First-principles data

| Formula | System | Functional | Remark | Ge-O distance at the transition state (a bond that the reaction forms) [Å] | Ge-H distance at the transition state (a bond that the reaction forms) [Å] | Scissile O–H bond length in the transition structure [Å] | Scissile Ge–Ge bond length in the transition-state geometry [Å] |
|---|---|---|---|---|---|---|---|
| slab of Ge(110) whose top-layer atoms are each capped with one H | etch step (*Ge)(*GeH)GeF2 + H2O(g) → (*GeH)GeF2(OH) + *GeH (H2O breaking the Ge-Ge back bond; once the site has reacted with 1 HF), 1.36 nm² surface cell | r²SCAN+rVV10 | the saddle covers only part of the step | 2.02 | 2.34 | 1.00 | 3.45 |